Calculated properties

* Al(111) on NiSi(210) (MnP structure): r²SCAN+rVV10 equilibrium interface separation d<sub>eq</sub> 1.80 angstrom